MACE-MPA-0 (machine-learned potential) predicts that Co1 Ni1 Ta2 Ti4 (space group P4/mmm) has a ΔE_mix vs. P4/mmm Ti₂TaNi and P4/mmm Ti₂TaCo of 3.036 meV atom⁻¹.